First-principles data

| Crystal | Space group | Method | Result |
|---|---|---|---|
| monoclinic O4SeV | P21/c, monoclinic | r2SCAN+U | m_h* (3° from c) 4.1 m_0; hole effective mass along the b axis 7.3 m_0; hole effective mass m_h* at 3° from the (100) normal 20 m_0 |
| trigonal Cl6RbSnTm | P312, trigonal | r2SCAN+rVV10 | valence-band hole effective mass within the ab plane 7.0 m_0; effective mass of holes in the c direction 9.7 m_0 |
| triclinic C18H32N8O2 | P-1, triclinic | r2SCAN+rVV10 | hole effective mass at 2° from [111] 15 m_0 |
| monoclinic K3Ni2O4 | P21/m, monoclinic | r2SCAN+U | hole effective mass along the b axis 2.6 m_0; hole effective mass m_h* at 9° from the (100) normal 6.0 m_0; m_h* (9° from c) 31 m_0 |
| K2SrZn2H8 | R-3m | r²SCAN | valence-band hole effective mass within the ab plane 1.6 m_0; effective mass of holes in the c direction 3.6 m_0 |
| tetragonal BeGeK2Se4 | I-4, tetragonal | r2SCAN+rVV10 | valence-band hole effective mass within the ab plane 1.0 m_0; effective mass of holes in the c direction 0.45 m_0 |
| monoclinic BaS8Si2Y2 | Cc, monoclinic | r²SCAN | hole effective mass at 13° from [10−1] 4.2 m_0; hole effective mass along the b axis 5.5 m_0; hole effective mass at 13° from [101] 11 m_0 |
| triclinic C12H15Cl2NO4 | P-1, triclinic | r2SCAN+rVV10 | hole mass m_h at 14° off the b-axis 5.2 m_0; hole effective mass m_h* at 19° from the (100) normal 13 m_0 |
| triclinic C9H12N6O5 | P-1, triclinic | r2SCAN+rVV10 | valence-band hole effective mass at an angle of 19° to a 28 m_0 |
| monoclinic C8H18S2Te | C2/c, monoclinic | r2SCAN+rVV10 | hole effective mass along the b axis 16 m_0; m_h* (7° from c) 19 m_0; hole effective mass m_h* at 7° from the (100) normal 23 m_0 |
| orthorhombic Ga3Na8P6Rb | Pnma, orthorhombic | r²SCAN | hole effective mass along the b axis 0.61 m_0; effective mass of holes in the c direction 1.6 m_0; hole effective mass along [100] 2.0 m_0 |
| monoclinic AgCa2S4Y | P2/m, monoclinic | r²SCAN | hole effective mass along the b axis 0.51 m_0; m_h* along [101] 0.81 m_0; m_h* along [10−1] 7.1 m_0 |
| BaSmFe2O5 | P4/mmm | r2SCAN+U | valence-band hole effective mass within the ab plane 3.5 m_0; effective mass of holes in the c direction 0.85 m_0 |
| monoclinic C12H15ClFN | P21, monoclinic | r2SCAN+rVV10 | hole effective mass along [100] 3.4 m_0; hole effective mass along the b axis 4.6 m_0 |
| monoclinic BF5Sn | Cc, monoclinic | r2SCAN+rVV10 | hole effective mass along the b axis 1.3 m_0; m_h* (5° from c) 1.8 m_0; hole effective mass m_h* at 5° from the (100) normal 3.6 m_0 |
| trigonal Nb2NiO6 | P321, trigonal | r2SCAN+U | valence-band hole effective mass within the ab plane 5.5 m_0; effective mass of holes in the c direction 4.1 m_0 |
| triclinic O8PaPu2 | P1, triclinic | r²SCAN | hole effective mass along [100] 5.9 m_0; m_h* (2° from c) 48 m_0 |
| Cs3AgF6 | I4/mmm | r²SCAN | valence-band hole effective mass within the ab plane 23 m_0; effective mass of holes in the c direction 0.71 m_0 |
| tetragonal Ba4Sb4Sn | P42/nmc, tetragonal | r2SCAN+rVV10 | valence-band hole effective mass within the ab plane 0.47 m_0; effective mass of holes in the c direction 2.1 m_0 |
| C7H15B10CoS2 | P-1 | r2SCAN+rVV10 | hole effective mass at 7° from [11−1] 30 m_0 |
| orthorhombic F2O4Rb5Sb | Amm2, orthorhombic | r²SCAN | hole effective mass along [100] 1.8 m_0 |
| KFeTi2O6 | C2/c | r2SCAN+U | hole effective mass m_h* at 6° from the (100) normal 5.5 m_0; hole effective mass along the b axis 13 m_0; m_h* (6° from c) 20 m_0 |
| monoclinic O4PRbSr | P21/m, monoclinic | r²SCAN | hole effective mass along the b axis 11 m_0; hole effective mass at 7° from [101] 11 m_0; hole effective mass at 8° from [10−1] 41 m_0 |
| monoclinic Na3PrTb2Te6 | C2/m, monoclinic | r2SCAN+rVV10 | hole effective mass along [100] 0.41 m_0; hole effective mass along the b axis 0.41 m_0; hole effective mass perpendicular to the ab plane 2.0 m_0 |
| C16H17BrClNO2 | P-1 | r2SCAN+rVV10 | hole mass m_h at 6° off the b-axis 15 m_0; hole effective mass at 21° from [101] 35 m_0 |
| monoclinic Cd2Cl3F | C2/m, monoclinic | r2SCAN+rVV10 | hole effective mass along the b axis 2.4 m_0; hole effective mass m_h* at 11° from the (100) normal 3.1 m_0; m_h* (11° from c) 8.1 m_0 |
| monoclinic K3Ni2O6Sb | C2/m, monoclinic | r2SCAN+U | hole effective mass at 7° from [10−1] 3.4 m_0; hole effective mass along the b axis 20 m_0; m_h* along [101] 25 m_0 |
| Sn3GeTe4 | R3m | r2SCAN+rVV10 | valence-band hole effective mass within the ab plane 0.14 m_0; effective mass of holes in the c direction 0.059 m_0 |
| hexagonal C4H12ClP | P63mc, hexagonal | r2SCAN+rVV10 | valence-band hole effective mass within the ab plane 44 m_0; effective mass of holes in the c direction 8.2 m_0 |
| rhombohedral Ce3K4S8Sc | R-3m, rhombohedral | r2SCAN+rVV10 | valence-band hole effective mass within the ab plane 44 m_0 |
| triclinic La2O9Ti3 | P-1, triclinic | r²SCAN | valence-band hole effective mass at an angle of 2° to a 2.4 m_0; m_h at 16° to the (001) plane normal 4.5 m_0; m_h* (4° from b*) 25 m_0 |
| Ag8TiSe6 | Pmn21 | r²SCAN | hole effective mass along the b axis 0.79 m_0; effective mass of holes in the c direction 1.1 m_0; hole effective mass along [100] 1.3 m_0 |